crystal; method; remark; W monovacancy formation energy [eV]; self-interstitial formation energy E_f^SIA of W [eV]
W self-diffusion along the Σ19 (116)[1-10] symmetric tilt grain boundary in bcc W; GGA-PBEsol; the same calculation in r2SCAN missed its lab check; 1.23; 0.36